DFT results

With DFT-LDA, we obtain for SrAu₂SiS₃Se in P1 a computed Eg (direct) of 1.262 eV.

With RS-DDH, we obtain for MoN₂ in P6₃/mmc (+2.4% uniaxial strain along [1-100]) a computed Eg (direct) of 1.384 eV.

With TASK, we obtain for ordered Cd₀.₈Mg₀.₂S in I4̄m2 a computed Eg (direct) of 2.988 eV.

With HSE06 hybrid DFT, we obtain for K3P in P6/mmm (remark: doubtful) a computed Eg (direct) of 0.278 eV.

With HSE06 hybrid DFT, we obtain for PtPdSe4 in P21/c (+1.5% biaxial strain in the (001) plane) a computed Eg (direct) of 1.379 eV.

Calculations on YFI2 in P63/mmc (+3% biaxial strain in the (11-20) plane, other dimensions held) with vdW-DF yield a computed Eg (direct) of 2.735 eV.

With r2SCAN meta-GGA, we obtain for GeSbO₂I in I4mm a computed Eg (direct) of 2.177 eV.

With r2SCAN meta-GGA, we obtain for ScSi₂TaO₈ in I4̄m2 a computed Eg (direct) of 4.399 eV.